First-principles data

[r2SCAN on r2SCAN+rVV10 geometries] the 180° domain wall on (10-10) in wurtzite Al0.583Mg0.278Ta0.139N, the zigzag inversion boundary IDB*, one random arrangement of 216 sites (remark: not checked against measurements; the walls aren't all flat): E_DW = 175 mJ/m², average barrier to domain-wall displacement by one step with the wall constrained to stay planar = 272 mJ/m²
[PBEsol] the 180° domain wall on (110) in tetragonal BaTiO3, at -2% biaxial strain across the polar axis (remark: not checked against measurements): E_DW = 26.7 mJ/m², areal energy barrier for rigid domain-wall motion by one step = 60.7 mJ/m², polarization change across the domain wall = 93.8 μC/cm²
[HSE06 on r2SCAN+rVV10 geometries] the 180° domain wall on (11-20) in wurtzite Ga0.875Sc0.125N, the armchair inversion boundary, one random arrangement of 240 sites (remark: not checked against measurements): E_DW = 307 mJ/m², average barrier to domain-wall displacement by one step with the wall constrained to stay planar = 275 mJ/m²
[r2SCAN on r2SCAN+rVV10 geometries] 180° domain boundary on (10-10) in wurtzite Ga0.870B0.130N, IDB* boundary (zigzag), random-alloy model with 216 sites, one configuration only (remark: not checked against measurements): E_DW = 310 mJ/m², average barrier to domain-wall displacement by one step with the wall constrained to stay planar = 611 mJ/m²
[r2SCAN] 180° domain wall on (010) in polar orthorhombic (Pca21) Hf0.5Zr0.5O2, with the tetragonal pattern reversed and the polar layers shifted by half a cell, cations ordered in planes that alternate along c (remark: not checked against measurements; the cell's two walls differ): E_DW = 322.7 mJ/m², energy barrier for collective wall migration by one step (O remains in its cation tetrahedron) = 289.5 mJ/m²
[r2SCAN] the 180° domain wall on (11-20) in wurtzite BeO, the armchair inversion boundary, at -4% biaxial strain across the polar axis (remark: not checked against measurements): E_DW = 293.1 mJ/m², areal energy barrier for rigid domain-wall motion by one step = 382.0 mJ/m², polarization change across the domain wall = 274.1 μC/cm²
[PBEsol] 180° domain boundary on (31-40) in wurtzite AlN, IDB* inversion domain boundary, kinks every 3½ unit cells, wall step by motion of these kinks, biaxial strain of -3% normal to the c axis (remark: not checked against measurements): E_DW = 324.7 mJ/m², areal energy barrier for rigid domain-wall motion by one step = 187.1 mJ/m², polarization change across the domain wall = 297.9 μC/cm²
[PBEsol] 180° domain boundary on (10-10) in wurtzite ZnO, (10-10) inversion domain boundary, IDB* structure, ε_xx = ε_yy = -1% with z ∥ c (remark: not checked against measurements): E_DW = 172.3 mJ/m², areal energy barrier for rigid domain-wall motion by one step = 264.2 mJ/m², polarization change across the domain wall = 179.2 μC/cm²
[LDA on r2SCAN+rVV10 geometries] 180° domain boundary on (11-20) in wurtzite Al0.833Lu0.167N, {11-20} inversion domain boundary, 240 sites, one random draw of the alloy disorder (remark: not checked against measurements): E_DW = 267 mJ/m²
[r2SCAN+rVV10] 180° domain boundary on (10-10) in wurtzite AgI, (10-10) inversion domain boundary, IDB* structure, ε_xx = ε_yy = +3% with z ∥ c (remark: not checked against measurements): E_DW = 4 mJ/m², areal energy barrier for rigid domain-wall motion by one step = 50.2 mJ/m², activationless field for motion of the whole domain wall at 0 K = 15 MV/cm, polarization change across the domain wall = 37.3 μC/cm²
[r2SCAN+rVV10] the 180° domain wall on (010) in polar orthorhombic (Pca21) Hf0.625Zr0.375O2, with the tetragonal pattern kept and the polar layers in register, one random arrangement of 216 sites (remark: not checked against measurements): E_DW = 393 mJ/m², mean barrier for the wall to move one step, held flat (with oxygen staying in its cation tetrahedron) = 48 mJ/m²
[PBEsol on r2SCAN+rVV10 geometries] 180° domain boundary on (21-30) in wurtzite Al0.833Ga0.167N, IDB* with kinks 2.5 u.c. apart, migration step = shift of the existing kinks, one random sample, N = 216 sites (remark: not checked against measurements): E_DW = 305 mJ/m²
[HSE06 on r2SCAN+rVV10 geometries] 180° domain boundary on (31-40) in wurtzite SiC, IDB* inversion domain boundary, kinks every 3½ unit cells, wall step by motion of these kinks, biaxial strain of +2% normal to the c axis (remark: not checked against measurements): E_DW = 481.1 mJ/m², areal energy barrier for rigid domain-wall motion by one step = 262.3 mJ/m²
[r2SCAN+rVV10] 180° domain wall on (100) in polar orthorhombic (Pca21) HfO2, with the tetragonal pattern kept and the polar layers shifted by half a cell (remark: not checked against measurements): E_DW = 478.7 mJ/m², polarisation change across the wall, with oxygen remaining in its cation tetrahedron = 108.0 μC/cm², dilatation normal to the domain wall = 14 pm
[r2SCAN+rVV10] 180° domain boundary on (10-10) in wurtzite Al0.417In0.583N, IDB* boundary (zigzag), random-alloy model with 216 sites, one configuration only (remark: not checked against measurements): E_DW = 263 mJ/m²
[r2SCAN on r2SCAN+rVV10 geometries] the 180° domain wall on (11-20) in wurtzite Al0.542Sc0.458N, the armchair inversion boundary, one random arrangement of 240 sites (remark: not checked against measurements): E_DW = 161 mJ/m², average barrier to domain-wall displacement by one step with the wall constrained to stay planar = 119 mJ/m²